| Formula | Symmetry | System | Theory | Remark | Result |
|---|---|---|---|---|---|
| HfCr₂CaO₆ | R3 | neutral Vac_O (4-fold site), 40-site supercell, all Δμ = 0 relative to the elemental phases | PBEsol | - | ΔE_f 4.95 eV |
| InAgSe₂ | R-3m | Mn_Ag, 25% Mn-doped | LDA | doubtful: the moment doesn't fit the electron count, so bands are partly filled on this k-mesh | total magnetization of the cell 4.902 μB; maximum local spin moment 4.097 μB |
| In2GaNSb2 | P3m1 | (11-20) surface, 10.3 Å film | r2SCAN | - | average nearest-neighbor distance ⟨d_NN⟩ 2.405 Å; z_max − z_min of the slab's atomic positions 9.727 Å; shortest interatomic distance 2.083 Å |
| SnTi₄C₂P | P-6m2 | Sc_Ti (site 2 of 2), 1 out of 16 | HSE06 | - | substitution energy E_sub 0.30 eV |
| Cs₂SiH₆(11-20) slab | P-3m1 | 11.5 Å thick film | HSE06 | - | theoretical E_g 2.76 eV |
| Mg2LaNbN4 | Pmn21 | Se substituting for N (site 3 of 3), 1 in 16 | r2SCAN | - | total magnetization of the cell 1 μB; maximum local spin moment 0.243 μB |
| HgSnS₂ | R-3m | - | PBEsol | without LO-TO splitting | ω_max(Γ) 338 cm-1 |
| Hf6In5Sb | Cmmm | (010) surface, 6.6 Å film | HSE06 | doubtful: it includes the strain energy of another functional's geometry | surface energy 1.36 J/m^2 |
| V₃Ti₄C₂N₅ | P-1 | neutral Va_Ti (site 1 of 2), supercell size: 28 atoms | r2SCAN | - | average outward relaxation of the first-neighbor shell around the defect 0.052 Å; largest atomic shift in the host crystal 0.159 Å |
| Au7InSn2Sb2 | Fmmm | Ga substituting for Au (6-fold site), 1 in 14 | PBEsol | doubtful | substitution energy E_sub 0.18 eV |
| Sn₃Ge₃Si | P1 | neutral Ge_Sn (site 1 of 6), supercell size: 42 atoms | N12 | doubtful | electronic DOS in a window of about ±0.4 eV centered on the Fermi energy 0.103 states/eV per atom |
| W₂Ag₂O₇ | P-1 | Pb_Ag (site 1 of 2), 1 out of 8 | HSE06 | - | theoretical largest E_g near the Fermi energy 2.653 eV; theoretical E_gap (HOMO-LUMO) 0.000 eV |
| GaVF₆ | P-1 | - | GW (G₀W₀@r2SCAN) | - | theoretical E_g 4.84 eV |
| Sn4PSe3 | I4/mmm | (100) surface, 14.5 Å film | HSE06 | doubtful: it includes the strain energy of another functional's geometry | surface energy 0.18 J/m^2 |
| ZnCo₃C | R-3m | Mg_Zn, 1 out of 7 | r2SCAN | doubtful: the cells may be in different spin or electronic states, so their differences needn't come from the stated change | cell parameter a 5.296 Å; c-axis length 6.504 Å; mean distance between the dopant and its 12 nearest neighbours 2.707 Å; ΔV/V (per-atom volumes) -0.937 % |
| Pt₃FeV₂ | - | thin film exposing the (010) face, film thickness ca. 11 Å, Miller indices {110} in the underlying tetragonal lattice, Pd substitution at the outermost Pt positions | PBEsol | doubtful | average nearest-neighbor distance ⟨d_NN⟩ 2.576 Å; vertical height h between the lowest and highest atoms 9.447 Å; nearest-neighbour distance from a substitution site to the rest of the slab 2.607 Å |